Computed values

| Compound | Space group | Method | Remark | E_mix (ref. Sr2SbBr and Sr2AsBr, both R-3m) [meV atom⁻¹] |
|---|---|---|---|---|
| monoclinic AsBr3Sb2Sr6 | C2/m | HSE | doubtful: it includes the strain energy of another functional's geometry | 2.678 |